Computed values

| Formula | Space group | Functional | Reflectivity for light of wavelength 450 nm [%] | Reflectivity for light of wavelength 550 nm [%] | Reflectivity for light of wavelength 633 nm [%] | Reflectivity for light of wavelength 650 nm [%] |
|---|---|---|---|---|---|---|
| Ge2Rh3Ti | P63/mmc | DFT-r2SCAN | 59 | 56 | 54 | 53 |